Crystal; Space group; System; Method; Remark; Result
Sc2InGa2N5; #166; -; PET-MAD-S 1.6 (machine-learned potential); without LO-TO splitting; ω_max(Γ) 688 cm⁻¹
Mn2FeNi; #123; -2.25% (100) biaxial strain, out-of-plane dimension fixed; PBE; -; magnetic moment per atom 1.77 μB per atom
Ge2ZrHfO6; #123; -; PBE; -; calculated bandgap energy 1.37 eV
Ga2TeSe; #164; -; MACE-MPA-0+D3(BJ) (machine-learned potential); without LO-TO splitting; ω_max(Γ) 272 cm⁻¹
BaTiTe2H2; #25; biaxially strained by +0.75% in the (100) plane; PBE; -; lowest q = 0 optical phonon frequency ν_opt (minus sign if imaginary) 60.05 cm⁻¹
SnMoO5; #38; -; SevenNet-l3i5 (machine-learned potential); without LO-TO splitting; ω_max(Γ) 830 cm⁻¹
cubic InP; #216; biaxially strained by -4.5% in the (001) plane; GFN1-xTB (tight binding); -; lowest q = 0 optical phonon frequency ν_opt (minus sign if imaginary) 347.1 cm⁻¹
Tb2Ni7Si3; #191; -; PBE; -; "lattice parameter a 5.124 Å; c-axis lattice parameter 14.70 Å"